First-principles data

alpha-cristobalite SiO$_2$ (101) surface carrying 4.9 × 10¹⁴ single silanols/cm², band of the antisymmetric deformation of CH3 bonded to N (12 modes per cell) at the reacting site after the step Hf-O-H* + Hf(NMe2)4 → Hf-O-Hf(NMe2)3* + HNMe2 (earlier: HfCl4 binds at O-H and loses Cl as HCl, then H2O replaces the grafted group's Cl with OH, releasing HCl (three times)), 1.6 nm² surface cell by rev-vdW-DF2 (remark: not checked against measurements; the product may have lower forms) -> IR band intensity per simulation cell (electric field along the surface normal) 37 km/mol
initially bare NbN(100), after replacing 2.6 N per nm² by O, 0.78 nm² cell by rev-vdW-DF2//r²SCAN+rVV10 (remark: a rebuilt layer, which a real surface needn't reach) -> work function 4.19 eV, modification-induced work function change, ΔΦ 0.63 eV
hydroxyl-covered monoclinic ZrO$_2$(001) with 7.5 bridged OH groups per nm², band of the bend of OH bonded to two Zr (the 2nd highest in wavenumber of 3 such; 3 modes per cell) at the reacting site before the step O-H* + MoO2Cl2 → O-MoO2Cl* + HCl, 1.1 nm² surface cell by rev-vdW-DF2 (remark: not checked against measurements) -> IR band intensity per simulation cell (electric field along the surface normal) 40 km/mol
anatase TiO2 with 1 B for Ti and 1 Ta for Ti in 16 formula units, lowest arrangement found, stress-free, space group P1, the ideal anatase cell's axes a ≤ b by DFT-PBEsol (remark: the same calculation in PBEsol on the r2SCAN+rVV10 structure missed its lab check) -> aa component of the electronic dielectric tensor 6.32, high-frequency dielectric constant along b 6.49, high-frequency relative permittivity parallel to the c axis 5.93